Relaxed structures from a DFT study of interstitial Ni at the As core of the Lomer edge dislocation in GaAs (F-43m)

They can include metastable forms and reference structures, such as a clean host or a free molecule. Learned potentials proposed many of the starting structures, and made any amorphous part.

The defect in the dipole's cell (As280Ga280Ni, charge -2), relaxed in r2SCAN:
561
Lattice="19.9079 -20.1493 -2.0116 19.9108 20.1493 1.9971 0 0 16.0337" pbc="T T T"
Ga 19.953 -18.001 -0.008
As 22.048 -16.565 -0.009
As 18.078 -16.509 -0.009
Ga 20.441 -12.251 -0.009
Ga 24.432 -12.286 -0.011
Ga 16.545 -12.146 -0.006
Ga 12.629 -11.987 -0.005
As 26.509 -10.89 -0.012
As 18.531 -10.757 -0.007
As 22.453 -10.816 -0.01
As 10.612 -10.681 -0.005
As 14.636 -10.683 -0.006
Ga 8.632 -6.681 -0.003
Ga 12.598 -6.68 -0.005
Ga 16.5 -6.566 -0.006
Ga 20.373 -6.476 -0.009
Ga 24.385 -6.473 -0.015
Ga 28.474 -6.373 -0.014
Ga 32.561 -6.368 -0.01
As 10.614 -5.367 -0.004
As 6.727 -5.229 -0.004
As 14.503 -5.228 -0.005
As 18.356 -5.04 -0.007
As 22.321 -5.031 -0.006
As 26.355 -4.987 -0.009
As 34.688 -4.975 -0.008
As 30.518 -4.848 0.012
Ga 9.399 -1.241 -0.004
Ga 11.834 -1.241 -0.004
Ga 5.554 -0.824 -0.002
Ga 15.681 -0.823 -0.006
Ga 1.54 -0.743 -0.001
Ga 19.7 -0.741 -0.005
Ga 23.746 -0.701 0
Ga 37.321 -0.698 -0.011
Ga 27.796 -0.645 0.008
Ga 33.243 -0.626 -0.002
As 19.567 -19.401 1.997
Ga 18.294 -15.095 1.996
Ga 22.26 -15.141 1.996
As 20.33 -13.673 1.996
As 24.348 -13.739 1.995
As 16.475 -13.522 1.998
Ga 18.532 -9.363 1.997
Ga 22.458 -9.368 1.994
Ga 26.5 -9.395 1.99
Ga 30.52 -9.399 1.991
Ga 10.614 -9.34 2
Ga 14.627 -9.338 1.998
As 8.605 -8.023 2.001
As 12.622 -8.022 1.999
As 16.577 -7.937 1.998
As 20.471 -7.903 1.996
As 24.462 -7.934 1.993
As 28.505 -7.884 1.988
Ga 10.615 -4.034 2
Ga 6.845 -3.868 2.001
Ga 14.387 -3.866 1.999
Ga 18.161 -3.625 1.998
Ga 22.131 -3.591 1.997
Ga 26.207 -3.516 1.999
Ga 34.834 -3.503 1.991
Ga 30.401 -3.297 2.022
As 8.792 -2.516 2
As 12.439 -2.518 2
As 5.124 -2.217 2.003
As 16.108 -2.216 1.998
As 20.044 -2.148 1.999
As 24.048 -2.119 2.004
As 37.007 -2.115 1.994
As 32.844 -2.028 1.981
Ga 8.186 1.909 2.001
Ga 13.048 1.909 1.999
Ga 4.057 2.098 2.003
Ga 17.177 2.1 1.998
Ga 21.192 2.152 2.003
Ga 35.928 2.208 1.999
Ga 28.785 2.663 2.017
Ga 32.261 2.672 2.002
As 10.615 3.105 2
As 6.243 3.466 2.002
As 14.987 3.467 1.999
As 19.091 3.587 1.997
As 23.068 3.639 2.001
As 26.755 3.916 1.991
As 34.283 3.932 1.988
As 30.521 4.266 1.993
Ga 8.6 7.718 2
Ga 12.629 7.719 1.999
Ga 16.704 7.866 1.997
Ga 20.695 7.899 1.996
Ga 24.594 7.997 1.997
Ga 28.508 8.157 1.995
As 10.614 9.24 1.999
As 14.626 9.264 1.998
As 18.682 9.338 1.998
As 22.608 9.391 1.995
As 26.502 9.463 1.994
Ga 24.642 13.58 1.994
Ga 16.753 13.683 1.998
Ga 20.768 13.671 1.996
As 18.82 15.121 1.998
As 22.785 15.108 1.996
As 28.073 -1.922 2.073
Ga 25.119 2.168 2.069
Ga 19.953 -18.001 4.001
As 22.048 -16.565 4
As 18.078 -16.508 4.001
Ga 20.442 -12.25 4.001
Ga 24.434 -12.284 3.999
Ga 16.545 -12.146 4.002
Ga 12.629 -11.987 4.003
As 26.51 -10.886 3.998
As 18.531 -10.757 4.002
As 22.453 -10.815 3.999
As 10.612 -10.681 4.004
As 14.636 -10.683 4.003
Ga 8.632 -6.682 4.005
Ga 12.598 -6.68 4.003
Ga 16.5 -6.567 4.002
Ga 20.374 -6.476 4
Ga 24.388 -6.469 3.998
Ga 28.473 -6.389 3.997
Ga 32.553 -6.378 3.996
As 10.614 -5.368 4.004
As 6.726 -5.229 4.005
As 14.503 -5.228 4.003
As 18.355 -5.041 4.001
As 22.32 -5.03 4
As 26.355 -4.985 3.998
As 34.681 -4.969 3.996
As 30.504 -4.88 3.997
Ga 29.958 -1.313 3.997
Ga 9.399 -1.242 4.004
Ga 11.833 -1.242 4.004
Ga 5.557 -0.824 4.006
Ga 15.678 -0.821 4.002
Ga 1.547 -0.742 4.007
Ga 19.697 -0.734 4.001
Ga 23.773 -0.664 3.999
Ga 37.332 -0.688 3.994
Ni 27.732 -0.555 3.996
Ga 33.202 -0.604 3.996
As 7.753 0.528 4.006
As 13.478 0.528 4.003
As 3.684 0.694 4.008
As 17.549 0.696 4.001
As 21.585 0.75 4
As 25.718 0.756 4
As 35.443 0.821 3.994
As 29.137 1.28 3.997
As 31.732 1.362 3.996
Ga 10.615 4.634 4.004
Ga 6.404 4.91 4.006
Ga 14.826 4.911 4.003
Ga 18.878 5.01 4.002
Ga 22.839 5.051 4.001
Ga 26.679 5.281 3.998
Ga 34.37 5.298 3.996
Ga 30.525 5.562 3.997
As 8.581 6.213 4.005
As 12.648 6.213 4.004
As 16.788 6.413 4.003
As 20.805 6.481 4.001
As 24.665 6.621 3.999
As 28.513 6.824 3.998
As 32.533 6.83 3.996
Ga 14.632 10.758 4.001
Ga 18.678 10.784 4.002
Ga 22.607 10.784 3.999
Ga 26.513 10.807 3.998
As 16.671 12.222 4.004
As 20.668 12.247 4.001
As 24.562 12.211 3.999
As 12.627 12.271 4.001
Ga 22.984 16.521 4.001
Ga 19.016 16.554 4.003
As 21.1 18 4.001
As 28.074 -1.92 5.92
Ga 25.119 2.168 5.93
As 19.558 -19.404 6.005
Ga 18.293 -15.096 6.005
Ga 22.259 -15.142 6.005
As 20.33 -13.673 6.005
As 24.347 -13.739 6.003
As 16.476 -13.52 6.009
Ga 18.532 -9.362 6.006
Ga 22.458 -9.368 6.004
Ga 26.501 -9.395 6.006
Ga 30.52 -9.399 6.003
Ga 10.614 -9.339 6.008
Ga 14.627 -9.338 6.007
As 8.605 -8.023 6.009
As 12.622 -8.022 6.007
As 16.577 -7.936 6.007
As 20.471 -7.903 6.005
As 24.463 -7.934 6.004
As 28.505 -7.884 6.007
Ga 10.615 -4.034 6.008
Ga 6.845 -3.868 6.009
Ga 14.387 -3.866 6.007
Ga 18.161 -3.625 6.004
Ga 22.131 -3.591 6.002
Ga 26.209 -3.515 5.997
Ga 34.834 -3.503 6.001
Ga 30.403 -3.296 5.972
As 8.792 -2.516 6.008
As 12.439 -2.517 6.008
As 5.124 -2.217 6.01
As 16.108 -2.216 6.005
As 20.044 -2.148 6.003
As 24.048 -2.119 5.994
As 37.007 -2.114 5.994
As 32.845 -2.028 6.01
Ga 8.186 1.91 6.01
Ga 13.048 1.91 6.007
Ga 4.057 2.098 6.012
Ga 17.177 2.1 6.005
Ga 21.192 2.152 5.997
Ga 35.929 2.208 5.989
Ga 28.786 2.662 5.977
Ga 32.261 2.672 5.991
As 10.615 3.106 6.009
As 6.243 3.466 6.01
As 14.987 3.468 6.007
As 19.091 3.587 6.006
As 23.069 3.639 6
As 26.755 3.915 6.005
As 34.283 3.932 6.003
As 30.521 4.266 6.001
Ga 8.6 7.721 6.009
Ga 12.628 7.721 6.008
Ga 16.703 7.867 6.007
Ga 20.695 7.9 6.005
Ga 24.594 7.997 6.001
Ga 28.508 8.157 6
As 10.614 9.243 6.009
As 14.625 9.267 6.008
As 18.682 9.338 6.007
As 22.608 9.391 6.004
As 26.502 9.463 6.003
Ga 24.642 13.58 6.003
Ga 16.744 13.689 6.007
Ga 20.767 13.671 6.005
As 18.819 15.12 6.006
As 22.785 15.108 6.004
Ga 19.948 -18.005 8.009
As 22.044 -16.567 8.008
As 18.074 -16.511 8.01
Ga 20.441 -12.251 8.009
Ga 24.433 -12.286 8.009
Ga 16.545 -12.145 8.012
Ga 12.629 -11.986 8.012
As 26.509 -10.889 8.008
As 18.532 -10.756 8.011
As 22.453 -10.816 8.008
As 10.612 -10.68 8.013
As 14.636 -10.682 8.012
Ga 8.632 -6.681 8.013
Ga 12.598 -6.679 8.011
Ga 16.5 -6.566 8.011
Ga 20.373 -6.476 8.009
Ga 24.385 -6.472 8.012
Ga 28.474 -6.373 8.009
Ga 32.56 -6.368 8.003
As 10.614 -5.367 8.012
As 6.727 -5.229 8.014
As 14.503 -5.228 8.012
As 18.356 -5.04 8.009
As 22.321 -5.03 8.006
As 26.355 -4.986 8.004
As 34.688 -4.975 8
As 30.518 -4.848 7.981
Ga 9.399 -1.241 8.012
Ga 11.834 -1.241 8.013
Ga 5.554 -0.824 8.015
Ga 15.681 -0.823 8.01
Ga 1.541 -0.743 8.016
Ga 19.7 -0.741 8.007
Ga 23.746 -0.701 7.998
Ga 37.321 -0.697 8
Ga 27.796 -0.645 7.987
Ga 33.243 -0.626 7.994
As 7.752 0.527 8.014
As 13.48 0.527 8.011
As 3.68 0.693 8.016
As 17.554 0.695 8.008
As 21.59 0.747 8.003
As 25.619 0.833 7.992
As 35.437 0.827 8.001
As 29.276 1.326 7.994
As 31.766 1.335 7.999
Ga 10.615 4.634 8.013
Ga 6.404 4.91 8.015
Ga 14.827 4.911 8.011
Ga 18.88 5.009 8.009
Ga 22.846 5.047 8.001
Ga 26.674 5.29 7.999
Ga 34.373 5.301 8.004
Ga 30.524 5.565 8
As 8.581 6.213 8.013
As 12.648 6.213 8.012
As 16.79 6.413 8.011
As 20.809 6.477 8.01
As 24.662 6.626 8.008
As 28.512 6.826 8.006
As 32.533 6.831 8.005
Ga 14.632 10.758 8.014
Ga 18.678 10.785 8.011
Ga 22.608 10.784 8.008
Ga 26.513 10.808 8.006
As 16.671 12.222 8.01
As 20.668 12.247 8.01
As 24.562 12.211 8.007
As 12.627 12.271 8.015
Ga 22.984 16.521 8.008
Ga 19.016 16.554 8.008
As 21.1 18.001 8.008
As 19.552 -19.406 10.013
Ga 18.291 -15.097 10.013
Ga 22.258 -15.144 10.013
As 20.328 -13.675 10.012
As 24.346 -13.741 10.012
As 16.472 -13.523 10.015
Ga 18.533 -9.361 10.015
Ga 22.456 -9.371 10.014
Ga 26.502 -9.396 10.012
Ga 30.523 -9.402 10.01
Ga 10.614 -9.339 10.017
Ga 14.627 -9.336 10.015
As 8.605 -8.022 10.018
As 12.622 -8.021 10.016
As 16.578 -7.935 10.015
As 20.472 -7.902 10.013
As 24.462 -7.938 10.013
As 28.51 -7.882 10.009
Ga 10.616 -4.034 10.017
Ga 6.844 -3.867 10.018
Ga 14.39 -3.865 10.016
Ga 18.168 -3.625 10.013
Ga 22.143 -3.597 10.01
Ga 26.236 -3.529 10.006
Ga 34.815 -3.521 10.005
Ga 30.505 -3.379 9.999
As 8.791 -2.516 10.017
As 12.44 -2.517 10.017
As 5.12 -2.217 10.019
As 16.113 -2.216 10.014
As 20.055 -2.149 10.012
As 24.069 -2.12 10.008
As 36.986 -2.118 10.005
As 28.228 -2.027 10.009
As 32.819 -2.024 10.004
Ga 8.185 1.909 10.018
Ga 13.051 1.908 10.015
Ga 4.054 2.097 10.02
Ga 17.182 2.097 10.013
Ga 21.197 2.141 10.009
Ga 25.125 2.195 10
Ga 35.923 2.205 10.006
Ga 28.792 2.663 9.995
Ga 32.254 2.669 10.001
As 10.616 3.105 10.017
As 6.241 3.465 10.018
As 14.991 3.466 10.015
As 19.098 3.583 10.013
As 23.067 3.639 10.012
As 26.77 3.923 10.008
As 34.277 3.927 10.008
As 30.522 4.269 10.007
Ga 8.6 7.718 10.018
Ga 12.63 7.719 10.017
Ga 16.705 7.865 10.016
Ga 20.696 7.899 10.013
Ga 24.594 7.999 10.012
Ga 28.508 8.159 10.009
As 10.615 9.24 10.017
As 14.627 9.263 10.017
As 18.683 9.337 10.015
As 22.608 9.392 10.013
As 26.502 9.464 10.012
Ga 24.642 13.581 10.011
Ga 16.753 13.683 10.016
Ga 20.768 13.672 10.014
As 18.82 15.121 10.013
As 22.785 15.108 10.012
Ga 19.948 -18.005 12.017
As 22.044 -16.568 12.016
As 18.073 -16.511 12.016
Ga 20.44 -12.253 12.017
Ga 24.433 -12.287 12.015
Ga 16.545 -12.145 12.018
Ga 12.629 -11.986 12.02
As 26.511 -10.89 12.015
As 18.531 -10.757 12.018
As 22.451 -10.819 12.015
As 10.612 -10.68 12.021
As 14.636 -10.682 12.018
Ga 8.632 -6.681 12.022
Ga 12.598 -6.679 12.02
Ga 16.501 -6.565 12.019
Ga 20.375 -6.476 12.017
Ga 24.385 -6.473 12.015
Ga 28.471 -6.384 12.014
Ga 32.572 -6.383 12.013
As 10.614 -5.367 12.021
As 6.726 -5.228 12.022
As 14.504 -5.228 12.02
As 18.358 -5.039 12.018
As 22.323 -5.029 12.017
As 26.359 -4.982 12.014
As 34.686 -4.976 12.013
As 30.525 -4.862 12.014
Ga 9.399 -1.241 12.021
Ga 11.834 -1.241 12.021
Ga 5.552 -0.825 12.023
Ga 15.684 -0.824 12.019
Ga 1.536 -0.744 12.024
Ga 19.702 -0.744 12.018
Ga 23.744 -0.706 12.016
Ga 37.314 -0.701 12.011
Ga 27.825 -0.641 12.015
Ga 33.218 -0.631 12.012
As 7.751 0.526 12.022
As 13.482 0.527 12.019
As 3.677 0.692 12.024
As 17.558 0.694 12.018
As 21.593 0.744 12.017
As 25.628 0.82 12.017
As 35.425 0.818 12.011
As 29.276 1.339 12.014
As 31.764 1.341 12.013
Ga 10.616 4.632 12.021
Ga 6.404 4.908 12.023
Ga 14.829 4.909 12.02
Ga 18.884 5.005 12.018
Ga 22.847 5.049 12.017
Ga 26.682 5.289 12.015
Ga 34.368 5.297 12.013
Ga 30.523 5.562 12.014
As 8.581 6.21 12.022
As 12.65 6.211 12.02
As 16.793 6.41 12.019
As 20.81 6.477 12.017
As 24.667 6.623 12.016
As 28.515 6.829 12.015
As 32.531 6.83 12.013
Ga 14.633 10.756 12.02
Ga 18.68 10.782 12.019
Ga 22.607 10.786 12.017
Ga 26.513 10.809 12.016
As 16.673 12.22 12.019
As 20.667 12.248 12.018
As 24.562 12.212 12.016
As 12.628 12.272 12.017
Ga 22.979 16.522 12.017
Ga 19.004 16.553 12.017
As 21.091 17.999 12.017
As 19.557 -19.404 14.022
Ga 18.292 -15.097 14.021
Ga 22.259 -15.143 14.02
As 20.329 -13.675 14.021
As 24.347 -13.741 14.019
As 16.476 -13.52 14.021
Ga 18.532 -9.363 14.022
Ga 22.456 -9.372 14.018
Ga 26.502 -9.396 14.018
Ga 30.523 -9.402 14.017
Ga 10.614 -9.339 14.026
Ga 14.627 -9.338 14.023
As 8.605 -8.023 14.026
As 12.623 -8.021 14.024
As 16.578 -7.936 14.023
As 20.471 -7.903 14.021
As 24.462 -7.938 14.017
As 28.51 -7.882 14.019
Ga 10.616 -4.034 14.025
Ga 6.844 -3.867 14.026
Ga 14.39 -3.865 14.024
Ga 18.168 -3.625 14.023
Ga 22.143 -3.597 14.023
Ga 26.236 -3.529 14.023
Ga 34.815 -3.521 14.02
Ga 30.505 -3.379 14.028
As 8.791 -2.516 14.025
As 12.44 -2.517 14.025
As 5.12 -2.217 14.028
As 16.113 -2.216 14.023
As 20.055 -2.149 14.024
As 24.069 -2.12 14.024
As 36.986 -2.118 14.017
As 28.228 -2.027 14.02
As 32.819 -2.024 14.021
Ga 8.185 1.908 14.026
Ga 13.051 1.908 14.024
Ga 4.054 2.096 14.028
Ga 17.182 2.097 14.022
Ga 21.197 2.141 14.025
Ga 25.125 2.195 14.034
Ga 35.923 2.205 14.016
Ga 28.792 2.662 14.034
Ga 32.254 2.669 14.025
As 10.616 3.104 14.025
As 6.241 3.464 14.026
As 14.991 3.466 14.024
As 19.098 3.583 14.023
As 23.067 3.639 14.023
As 26.77 3.923 14.021
As 34.277 3.927 14.017
As 30.522 4.269 14.02
Ga 8.601 7.717 14.026
Ga 12.63 7.718 14.024
Ga 16.705 7.865 14.023
Ga 20.697 7.898 14.022
Ga 24.594 7.999 14.02
Ga 28.509 8.159 14.021
As 10.616 9.239 14.025
As 14.627 9.263 14.024
As 18.684 9.336 14.023
As 22.608 9.392 14.019
As 26.502 9.464 14.019
Ga 24.642 13.581 14.02
Ga 16.754 13.682 14.023
Ga 20.768 13.672 14.022
As 18.819 15.121 14.022
As 22.784 15.108 14.021
As 7.752 0.527 16.031
As 13.48 0.527 16.028
As 3.68 0.693 16.033
As 17.554 0.695 16.027
As 21.59 0.747 16.032
As 25.619 0.833 16.041
As 35.437 0.827 16.02
As 29.276 1.326 16.035
As 31.766 1.335 16.027
Ga 10.615 4.632 16.029
Ga 6.404 4.908 16.031
Ga 14.828 4.91 16.028
Ga 18.88 5.008 16.027
Ga 22.846 5.047 16.033
Ga 26.674 5.29 16.031
Ga 34.373 5.301 16.021
Ga 30.524 5.565 16.027
As 8.581 6.211 16.03
As 12.649 6.211 16.028
As 16.791 6.412 16.027
As 20.809 6.477 16.026
As 24.662 6.626 16.023
As 28.512 6.826 16.023
As 32.533 6.831 16.02
Ga 14.633 10.756 16.028
Ga 18.68 10.783 16.027
Ga 22.608 10.784 16.025
Ga 26.513 10.808 16.024
As 16.673 12.22 16.028
As 20.668 12.247 16.026
As 24.562 12.211 16.024
As 12.628 12.272 16.032
Ga 22.979 16.522 16.026
Ga 19.004 16.553 16.028
As 21.091 17.999 16.026
